Computed values

We ran r²SCAN on a La atom occupying a Zr lattice site complexed with a Si atom occupying a Zr lattice site in m-ZrO2 (q = -1) (remark: such values missed their lab check) and found that its initial-state chemical shift of the oxygen 1s binding energy for one atom 4.1 Å from the centre of the defect, referenced to the perfect lattice is -0.63 eV.

We ran r²SCAN on a F atom occupying an O lattice site complexed with a Mg atom occupying a Sc lattice site in cubic Sc2O3 in Ia-3 (0 charge state, on the 6-fold coordinated Sc site (Sc–O = 2.12 Å)) (remark: such values missed their lab check) and found that its initial-state chemical shift of the oxygen 1s binding energy for one atom 2.1 Å from the centre of the defect, referenced to the perfect lattice is -0.24 eV, its initial-state chemical shift of the oxygen 1s binding energy for one atom 2.2 Å from the centre of the defect, referenced to the perfect lattice is -0.24 eV, its initial-state O 1s BE shift vs. the perfect crystal (avg. of 2 atoms, 2.5 Å from defect center) is -0.34 eV, its initial-state chemical shift of the oxygen 1s binding energy for one atom 3.1 Å from the centre of the defect, referenced to the perfect lattice is -0.34 eV, its initial-state O 1s BE shift vs. the perfect crystal (avg. of 2 atoms, 3.2 Å from defect center) is 0.12 eV and its initial-state ΔEB(O 1s), defective minus perfect crystal, for a single atom 3.5 Å from the defect centre (lower signed value of 2 site types there) is 0.04 eV.

We ran r²SCAN on a C atom occupying an O lattice site complexed with a Zn atom occupying an In lattice site in bixbyite In2O3 in Ia-3 (defect charge +3, In site with CN = 6, host d(In–O) = 2.13–2.23 Å) (remark: such values missed their lab check) and found that its initial-state chemical shift of the oxygen 1s binding energy for one atom 3.5 Å from the centre of the defect, referenced to the perfect lattice is 1.53 eV and its initial-state chemical shift of the oxygen 1s binding energy for one atom 4.1 Å from the centre of the defect, referenced to the perfect lattice is 0.77 eV.

We ran r²SCAN on Ge on La's site next to Y on La's site in hexagonal La2O3 in P-3m1 (charge -3) (remark: such values missed their lab check) and found that its initial-state chemical shift of the oxygen 1s binding energy for one atom 3.6 Å from the centre of the defect, referenced to the perfect lattice is -0.61 eV, its initial-state chemical shift of the oxygen 1s binding energy for one atom 3.8 Å from the centre of the defect, referenced to the perfect lattice is -0.53 eV, its initial-state chemical shift of the oxygen 1s binding energy for one atom 4.0 Å from the centre of the defect, referenced to the perfect lattice is -0.31 eV, its initial-state chemical shift of the oxygen 1s binding energy for one atom 4.1 Å from the centre of the defect, referenced to the perfect lattice is 0.11 eV, its initial-state chemical shift of the oxygen 1s binding energy for one atom 4.5 Å from the centre of the defect, referenced to the perfect lattice is -0.26 eV and its initial-state chemical shift of the oxygen 1s binding energy for one atom 4.9 Å from the centre of the defect, referenced to the perfect lattice is -0.52 eV.

We ran r²SCAN on Si on Hf's site next to W on Hf's site in monoclinic HfO2 in P21/c (charge +2) (remark: such values missed their lab check) and found that its initial-state chemical shift of the oxygen 1s binding energy for one atom 1.5 Å from the centre of the defect, referenced to the perfect lattice is 0.89 eV, its initial-state chemical shift of the oxygen 1s binding energy for one atom 1.6 Å from the centre of the defect, referenced to the perfect lattice is 0.37 eV, its initial-state chemical shift of the oxygen 1s binding energy for one atom 2.0 Å from the centre of the defect, referenced to the perfect lattice is 0.92 eV, its initial-state ΔEB(O 1s), defective minus perfect crystal, for a single atom 2.4 Å from the defect centre (lower signed value of 2 site types there) is 0.65 eV, its initial-state chemical shift of the oxygen 1s binding energy, referenced to the perfect lattice, for the atom with the higher value of 2 distinct kinds lying 2.4 Å from the centre of the defect is 1.04 eV and its initial-state chemical shift of the oxygen 1s binding energy for one atom 2.7 Å from the centre of the defect, referenced to the perfect lattice is 0.85 eV.

We ran r²SCAN on an Y atom occupying a Ge lattice site complexed with a H interstitial defect in alpha-quartz GeO2 in P3121 (q = 0) (remark: such values missed their lab check) and found that its initial-state chemical shift of the oxygen 1s binding energy for one atom 3.9 Å from the centre of the defect, referenced to the perfect lattice is 0.01 eV, its initial-state Ge 2p BE shift vs. the perfect crystal (avg. of 2 atoms, 4.1 Å from defect center) is 0.15 eV, its initial-state chemical shift of the germanium 2p binding energy for one atom 4.2 Å from the centre of the defect, referenced to the perfect lattice is -0.47 eV and its initial-state chemical shift of the oxygen 1s binding energy for one atom 4.2 Å from the centre of the defect, referenced to the perfect lattice is 0.25 eV.

We ran r²SCAN on a F atom occupying an O lattice site complexed with a Ti atom occupying a Hf lattice site in HfSiO4 in I41/amd (q = +1) (remark: such values missed their lab check) and found that its initial-state O 1s BE shift vs. the perfect crystal (avg. of 2 atoms, 3.4 Å from defect center) is 0.48 eV, its initial-state O 1s BE shift vs. the perfect crystal (avg. of 2 atoms, 3.8 Å from defect center) is 0.31 eV, its initial-state chemical shift of the silicon 2p binding energy for one atom 4.0 Å from the centre of the defect, referenced to the perfect lattice is 0.36 eV and its initial-state chemical shift of the oxygen 1s binding energy for one atom 4.9 Å from the centre of the defect, referenced to the perfect lattice is 0.54 eV.

When Hf on Al's site next to a vacancy of Al in rhombohedral LaAlO3 in R-3c (charge -2) is calculated with r²SCAN (remark: such values missed their lab check), the initial-state chemical shift of the oxygen 1s binding energy for one atom 0.3 Å from the centre of the defect, referenced to the perfect lattice is -0.43 eV, the initial-state O 1s BE shift vs. the perfect crystal (avg. of 2 atoms, 2.6 Å from defect center) is 0.21 eV, the initial-state O 1s BE shift vs. the perfect crystal (avg. of 2 atoms, 2.7 Å from defect center) is -0.88 eV, the initial-state ΔEB(O 1s) w.r.t. perfect crystal (avg. of 2 atoms at r = 2.9 Å from defect center, lower-valued of 2 site types at this r) is -0.94 eV, the initial-state O 1s core-level binding energy shift relative to the pristine crystal, averaged over 2 atoms at 2.9 Å from the defect center (higher value of 2 inequivalent site types at that distance) is 0.19 eV and the initial-state chemical shift of the oxygen 1s binding energy for one atom 3.9 Å from the centre of the defect, referenced to the perfect lattice is 0.18 eV.

We ran r²SCAN on an Ir interstitial defect in alpha-Al2O3 in R-3c (q = +3) (remark: such values missed their lab check; metastable, as the same atoms form a lower defect) and found that its initial-state O 1s BE shift vs. the perfect crystal (avg. of 3 atoms, 1.7 Å from defect center) is 2.45 eV, its initial-state O 1s BE shift vs. the perfect crystal (avg. of 3 atoms, 2.7 Å from defect center) is 2.06 eV and its initial-state O 1s BE shift vs. the perfect crystal (avg. of 3 atoms, 2.8 Å from defect center) is 1.94 eV.

When a C atom occupying an O lattice site complexed with a Li atom occupying a Ga lattice site in β-Ga2O3 (Q = +2, on the 3-fold O site (O–Ga 1.84 to 1.94 Å), the 4-fold O site (O–Ga 1.87 to 2.07 Å) and the 6-fold Ga site (Ga–O 1.94 to 2.08 Å)) is calculated with r²SCAN (remark: such values missed their lab check), the initial-state chemical shift of the oxygen 1s binding energy for one atom 0.7 Å from the centre of the defect, referenced to the perfect lattice is 2.02 eV, the initial-state chemical shift of the oxygen 1s binding energy for one atom 2.0 Å from the centre of the defect, referenced to the perfect lattice is 2.48 eV, the initial-state chemical shift of the oxygen 1s binding energy for one atom 2.4 Å from the centre of the defect, referenced to the perfect lattice is 0.62 eV, the initial-state chemical shift of the oxygen 1s binding energy for one atom 2.8 Å from the centre of the defect, referenced to the perfect lattice is -0.22 eV, the initial-state chemical shift of the oxygen 1s binding energy for one atom 2.9 Å from the centre of the defect, referenced to the perfect lattice is 0.61 eV and the initial-state chemical shift of the oxygen 1s binding energy for one atom 3.0 Å from the centre of the defect, referenced to the perfect lattice is 0.69 eV.

When a Ta atom occupying a Hf lattice site complexed with a Zr vacancy in HfZrO4 in Pc (polar orthorhombic phase, alternating Hf/Zr (001) layers, charge state -3) is calculated with r²SCAN (remark: such values missed their lab check), the initial-state chemical shift of the oxygen 1s binding energy for one atom 1.2 Å from the centre of the defect, referenced to the perfect lattice is -0.21 eV, the initial-state chemical shift of the oxygen 1s binding energy for one atom 2.0 Å from the centre of the defect, referenced to the perfect lattice is -0.10 eV, the initial-state chemical shift of the oxygen 1s binding energy for one atom 2.3 Å from the centre of the defect, referenced to the perfect lattice is -1.17 eV, the initial-state ΔEB(O 1s), defective minus perfect crystal, for a single atom 2.7 Å from the defect centre (lower signed value of 2 site types there) is -1.13 eV, the initial-state chemical shift of the oxygen 1s binding energy, referenced to the perfect lattice, for the atom with the higher value of 2 distinct kinds lying 2.7 Å from the centre of the defect is -0.25 eV and the initial-state chemical shift of the oxygen 1s binding energy for one atom 2.9 Å from the centre of the defect, referenced to the perfect lattice is -0.13 eV.